DFT results

| crystal | symmetry | theory | result |
|---|---|---|---|
| CaZn3V4O12 | P-1 | r2SCAN+U | Js 0.23 T |
| Fe2RhSi | F-43m | r²SCAN | Js 1.24 T; P(EF) 32 % |